First-principles data

Experimentally, Ca2SiO4 (β, P21/c) has a formation enthalpy of -551.5 kcal/mol (298 K).
Task: estimate the r²SCAN result for K2NiF4-type dicalcium silicate (remark: doubtful: it includes the strain energy of another functional's geometry).
Answer: formation energy from the elements -3.12 eV atom⁻¹

Task: estimate the SevenNet-l3i5 (machine-learned potential) result for AuAg2Cl3 [P-3m1, trigonal].
Answer: formation energy from the elements -0.23 eV atom⁻¹